We ran r²SCAN+rVV10 on a surface Si atom (bonded to 3 Co and 3 Si, and to S of the adsorbate; level with the adsorbate-free surface's top heavy atom) beside reacted SF4 (split into FS (on Co and Si) and 3 × F (on Si)) on CoSi2(111) (bare, Si-Co-Si termination) (coverage 0.91 × 10¹⁴ cm⁻²) (remark: other products may be lower) and found that its shortest bond length Si-Co is 2.23 Å, its longest bond length Si-Co is 2.35 Å, its shortest bond length Si-Si is 2.52 Å, its longest bond length Si-Si is 2.59 Å and its bond length Si-S (to the adsorbate) is 2.18 Å.